First-principles data

[DFT (r2SCAN)] ScPd2Au (No. 123): volume = 16.2 Å³ per atom
[r2SCAN shifted to the HSE06 gap] Rb2CrAgH6 (P-3m1): direct absorption edge (α = 1 μm⁻¹) = 3.71 eV, calculated absorption onset relative to the band gap = 0.60 eV, direct absorption edge (α = 10 μm⁻¹) = 3.99 eV, coefficient of direct absorption for 589 nm light = 0.00 per μm, limiting efficiency of a 0.5-micrometre-thick solar cell based on the direct absorption spectrum = 0.6 %
[DFT (r2SCAN)] CaAg5Al7 (No. 44): elastic constant C44 = 47.2 GPa, elastic constant C55 = 52.9 GPa, elastic constant C66 = 51.3 GPa
[hybrid DFT (HSE06)] Rb2TiTeO6 (No. 146): calculated minimum direct band gap = 3.91 eV, calculated energy gap including spin-orbit interaction = 3.91 eV, calculated Eg^dir (with SOC) = 3.91 eV